Calculated properties

Ge-Ge bond breaking by HF in aqueous germanium etching (cluster model Ge(GeH₃)(OH)F-GeH₃), 3 additional explicit H₂O, etchant at 1 mol L⁻¹, associative reaction path / LC-ωPBE-D3(BJ)/SMD//B3LYP-D4 (remark: this method missed its lab check; in ωB97M-V/SMD it lies below a neighboring minimum, so is no barrier from that side) / Gibbs free energy of the first transition state (Ge-F bond formation and H transfer) relative to the separated reactants at 25 °C 30.4 kJ/mol / ΔG(TS3, H transfer) vs. separated reactants at 25 °C 137.1 kJ/mol
the aqueous cleavage of the Si-Cl bond of Si(SiH3)3-Cl (a cluster model of silicon after a halogen's etch) by HF2⁻, no further explicit waters, etchant at 1 mol/L, associative path / DLPNO-CCSD(T)/CBS//B3LYP-D4 plus ωB97M-V/SMD solvation (remark: this method missed its lab check; no saddle was found, so a constrained structure stands in for it; in ωB97M-V/SMD it lies below a neighboring minimum, so is no barrier from that side; with so few waters the separated reactants lie too high, so the etchant seems too reactive) / Gibbs free energy of the first transition state (Si-F bond formation and H transfer) relative to the separated reactants at 25 °C 27.2 kJ/mol
the aqueous cleavage of the Si-O bond of Si(OH)3-OH by H3PO4, 1 further explicit water, etchant at 1 mol/L, associative path / ωB97M-V/C-PCM//B3LYP-D4 (remark: this method missed its lab check; in ωB97M-V/SMD it lies below a neighboring minimum, so is no barrier from that side) / Gibbs free energy of the first transition state (Si-O bond formation and H transfer) relative to the separated reactants at 25 °C 44.6 kJ/mol
Al-As bond oxidation in an aqueous medium with Br₂ as the oxidizing agent (AlAs represented by an Al(OH)₂(H₂O)-AsH₂ cluster), 3 additional explicit water molecules, 1 M etchant, stepwise oxidation / ωB97M-V/SMD//B3LYP-D4 (remark: this method missed its lab check; no saddle was found, so a constrained structure stands in for it; in ωB97M-V/SMD it lies below a neighboring minimum, so is no barrier from that side; includes the metal's uptake of water; the metal may hold too few waters) / ΔG(TS1) relative to the separated reactants, As-Br bond forming and Br-Br bond breaking, 25 °C 3.1 kJ/mol / G(TS2) − ΣG(isolated reactants) for the As–O bond-forming step at 25 °C -208.6 kJ/mol